Compound, Symmetry, Case, Method, Remark, Result
bilayer of BiTeCl (Te-Bi-Cl from the bottom) in AbC AcB stacking, -, "sites lettered from the bottom, anions in capitals", optB86b-vdW, not checked against measurements, Ev vs. top-surface vacuum level -6.977 eV; conduction band minimum relative to the top vacuum level -6.047 eV
Si2H6* + F* → SiH3SiH2* + HF* over Mo(321) at an F precoverage of 10.8 per nm², -, 1.11 nm² cell, rev-vdW-DF2, "this method missed its lab check on clean surfaces' barriers; an adsorbate has partly split; an adsorbed state may be short-lived; it may split as it lands; the barrier may be far too high, as the path may not begin at the reactant's lowest pose", activation energy Ea (reference: reactants adsorbed separately) 2.36 eV
the reaction CHCHCHCC* → CHCHCC* + CH* on Al-terminated Ni2Al3(10-11), -, -, r2SCAN+rVV10//rev-vdW-DF2, not checked against measurements, "reaction energy E_rxn, non-interacting separate adsorbates -0.68 eV"
aqueous H2O2 with NH3 oxidizing the Ge-Ge bond of the germanium model cluster Ge(GeH3)3-GeH3, -, "3 further explicit waters, etchant at 1 mol/L, its parts already together, one-step oxidation", PBE0-D3(BJ)/SMD//B3LYP-D4, this method missed its lab check; the change with temperature is unreliable; ωB97M-V's barriers for Ge and SiGe are far above those from measured etch rates, "log10 k (Eyring, per bond, k in s⁻¹, 80 °C, 1 M preassociated etchant) -7.2"
SiCl4* on Co/Si-terminated CoSi(100) precovered with 3.4 CH2CHCH2/nm², -, 1.17 nm² cell, rev-vdW-DF2, -, d_max(Cl-Si) within the adsorbate 2.04 Å
cubic GaP, -, "interstitial Ni (Ni_i), in the lowest form on its migration path", DD-r2SCAN, not checked against measurements, "P_min (q = 0), lowest principal value of the elastic dipole tensor Pij (P > 0 for expansion) 2.5 eV; intermediate eigenvalue of the elastic dipole tensor in charge state 0 (positive for lattice expansion) 2.5 eV; maximum eigenvalue of the elastic dipole tensor Pij for q = 0 (positive = expansive) 4.9 eV"
ordered Hf0.5Zr0.5O2, Pc, "pair made of a missing O atom and a substitutional Si impurity at the Hf site (v_O–Si_Hf), on the O site with 2 Hf + 1 Zr neighbours at a mean 2.11 Å, net spin 0 μB at charge 0 and 1 μB at charge -1, in a metastable form at charge -1", r2SCAN, "it has rearranged away from the named sites; from an extrapolated curve; such barriers missed their lab check, and real ones can be far lower", "classical electron capture barrier at charge 0 from the configuration coordinate diagram 0.09 eV; activation barrier for capture of an electron at charge 0, Marcus model 0.09 eV"
tungsten interstitial in amorphous HfO2, -, "charge 0, mean over cells' lowest sites", DD-PBE0 on r2SCAN geometries, not checked against measurements; a learned potential made the glass; the glass settled further in some cells, E_sol (ref. free W atom) -3.14 eV
silicon vacancy (V_Si) in the vicinity of the Si(001)-Si3N4 interface, -, "9.3 Å into the Si from interface 1, at a site bonded to 4 Si", HSE06, one site in one model; a nearby site is lower; a lower state of another sort isn't counted; this method missed its lab check, "effective correlation energy U (negative for negative-U behavior), charge state +1 0.38 eV"
adsorbed Mo monomer on the clean (0001) surface of beta-Si3N4, -, -, HSE06//r2SCAN+rVV10, "the same calculation in r2SCAN+rVV10 missed its lab check on barriers; the surface is metastable, as it has a lower form", adatom migration barrier for hopping in the most favorable direction 2.636 eV
[Ge(C6H4O2)(H2O)] in aqueous solution, -, "trigonal pyramidal, singlet, ligand bound by 2 phenolic O; ligand, in any protonation state: catecholate", ωB97M-V/SMD//B3LYP-D4 with no outer waters, -, Ge partial atomic charge (IAO) 0.92 e; IAO group charge of cat -1.10 e; q_IAO(H2O ligand) 0.18 e; most positive IAO partial charge among the hydrogen atoms 0.436 e
theta-Al2O3, C2/m, "F on O's site next to interstitial H, charge +1, spin 1/2, on the O site with 3 Al at a mean 1.83 Å, about C1 symmetry, nucleus: O with 3 Al at 1.73 to 1.84 Å, 2.51 Å from the atom with the most spin", HSE06, this charge is never the stable one, ¹⁷O isotropic hyperfine coupling constant -37.8 MHz; A_dip(¹⁷O) (A∥ = A_iso + 2A_dip) -7.81 MHz; quadrupolar coupling constant χ of oxygen-17 3.53 MHz; asymmetry of the EFG tensor 0.28; atomic spin population (Voronoi partitioning) 0.046 electrons; Ns↑ − Ns↓ in the atom's PAW sphere 0.004 electrons